## TiPtHg in #129, under +3.6% shear between [100] and [001]
MACE-MPA-0 (machine-learned potential) results
lowest optical phonon at the zone centre (negative if imaginary): 37.31 cm⁻¹